Calculated properties

Task: estimate the r2SCAN+rVV10 result for bare Rh(111) following iodine adsorption, 1.3 × 10¹⁴ cm⁻² I added (0.75 nm² cell) (remark: its electronic state is in doubt; r2SCAN+rVV10's magnetism here may be an artefact).
Answer: broken backbonds per supercell 0